DFT results

Q: What does r2SCAN+U (on a learned potential's structures, which DFT didn't relax again where its forces were small, with any size correction from that potential's own relaxations) give for ScPO₄ [#62]?
A: The hydrogen interstitial migration energy along the most favorable pathway is 0.217 eV.

Task: estimate the r2SCAN (on a learned potential's structures, which DFT didn't relax again where its forces were small, with any size correction from that potential's own relaxations) result for In2Ti2O7 [C2/m].
Answer: hydrogen interstitial migration energy along the most favorable pathway 0.455 eV

Task: estimate the r2SCAN (on a learned potential's structures, which DFT didn't relax again where its forces were small, with any size correction from that potential's own relaxations) result for Mg₃TiO₂(BO₃)₂ [#26] (ion: H, by: interstitial, directions: 1).
Answer: hydrogen interstitial migration energy along the most favorable pathway 0.07 eV

Q: What does r2SCAN+U (on a learned potential's structures, which DFT didn't relax again where its forces were small, with any size correction from that potential's own relaxations) give for HoFeO₃ perovskite?
A: The hydrogen interstitial migration energy along the most favorable pathway is 0.536 eV.

Task: estimate the r2SCAN (on a learned potential's structures, which DFT didn't relax again where its forces were small, with any size correction from that potential's own relaxations) result for Mo8Ga41 [R-3] (ion: H, by: interstitial, directions: 1).
Answer: hydrogen interstitial migration energy along the most favorable pathway 0.37 eV

Task: estimate the r2SCAN+U (on a learned potential's structures, which DFT didn't relax again where its forces were small, with any size correction from that potential's own relaxations) result for olivine MgMnSiO₄ (remark: here with no correction for the supercell's size).
Answer: hydrogen interstitial migration energy along the most favorable pathway 0.273 eV

Task: estimate the r2SCAN (on a learned potential's structures, which DFT didn't relax again where its forces were small, with any size correction from that potential's own relaxations) result for CaFe2O4-type BaGd₂O₄.
Answer: hydrogen interstitial migration energy along the most favorable pathway 0.416 eV

Task: estimate the r2SCAN (on a learned potential's structures, which DFT didn't relax again where its forces were small, with any size correction from that potential's own relaxations) result for MnVO₄ [#74].
Answer: hydrogen interstitial migration energy along the most favorable pathway 0.86 eV

Task: estimate the r2SCAN+rVV10 (on a learned potential's structures, which DFT didn't relax again where its forces were small, with any size correction from that potential's own relaxations) result for Cu₃AsTe₄ [#121] (ion: H, by: interstitial, directions: 1) (remark: here with no correction for the supercell's size).
Answer: hydrogen interstitial migration energy along the most favorable pathway 0.23 eV

Q: What does r2SCAN (on a learned potential's structures, which DFT didn't relax again where its forces were small, with any size correction from that potential's own relaxations) give for BaZn(BO₃)F [#174]?
A: The hydrogen interstitial migration energy along the most favorable pathway is 1.117 eV.

Task: estimate the r2SCAN (on a learned potential's structures, which DFT didn't relax again where its forces were small, with any size correction from that potential's own relaxations) result for M'-LuTaO₄.
Answer: hydrogen interstitial migration energy along the most favorable pathway 0.37 eV

Q: What does r2SCAN (on a learned potential's structures, which DFT didn't relax again where its forces were small, with any size correction from that potential's own relaxations) give for double perovskite Ba₂MgMoO₆ (ion: H, by: interstitial, directions: 1)?
A: The hydrogen interstitial migration energy along the most favorable pathway is 0.739 eV.

Task: estimate the r2SCAN (on a learned potential's structures, which DFT didn't relax again where its forces were small, with any size correction from that potential's own relaxations) result for Sr₃Y(BO₃)₃ [#148] (ion: H, by: interstitial, directions: 1).
Answer: hydrogen interstitial migration energy along the most favorable pathway 0.48 eV

Task: estimate the r2SCAN (on a learned potential's structures, which DFT didn't relax again where its forces were small, with any size correction from that potential's own relaxations) result for CeHf₃O₈ [#2].
Answer: hydrogen interstitial migration energy along the most favorable pathway 0.555 eV

Task: estimate the r2SCAN (on a learned potential's structures, which DFT didn't relax again where its forces were small, with any size correction from that potential's own relaxations) result for CaV₂O₆ [#12].
Answer: hydrogen interstitial migration energy along the most favorable pathway 0.33 eV

Task: estimate the r2SCAN (on a learned potential's structures, which DFT didn't relax again where its forces were small, with any size correction from that potential's own relaxations) result for CrVO4-type InVO₄ (remark: here with no correction for the supercell's size).
Answer: hydrogen interstitial migration energy along the most favorable pathway 0.084 eV

Task: estimate the r2SCAN (on a learned potential's structures, which DFT didn't relax again where its forces were small, with any size correction from that potential's own relaxations) result for SmLuO3 [Pnma].
Answer: hydrogen interstitial migration energy along the most favorable pathway 0.472 eV

Task: estimate the r2SCAN (on a learned potential's structures, which DFT didn't relax again where its forces were small, with any size correction from that potential's own relaxations) result for BaTb₂MgO₅ [#71] (remark: here with no correction for the supercell's size).
Answer: hydrogen interstitial migration energy along the most favorable pathway 0.416 eV

Task: estimate the r2SCAN+U (on a learned potential's structures, which DFT didn't relax again where its forces were small, with any size correction from that potential's own relaxations) result for GdVO₄ [#141] (ion: H, by: interstitial, directions: 1).
Answer: hydrogen interstitial migration energy along the most favorable pathway 0.36 eV

Q: What does r2SCAN (on a learned potential's structures, which DFT didn't relax again where its forces were small, with any size correction from that potential's own relaxations) give for ZnGaAlO₄ [#74]?
A: The hydrogen interstitial migration energy along the most favorable pathway is 0.51 eV.

Q: What does r2SCAN (on a learned potential's structures, which DFT didn't relax again where its forces were small, with any size correction from that potential's own relaxations) give for HoNbO₄ [#15]?
A: The hydrogen interstitial migration energy along the most favorable pathway is 0.354 eV.

Task: estimate the r2SCAN (on a learned potential's structures, which DFT didn't relax again where its forces were small, with any size correction from that potential's own relaxations) result for BaSm₂Mo₄O₁₆ [#15].
Answer: hydrogen interstitial migration energy along the most favorable pathway 0.447 eV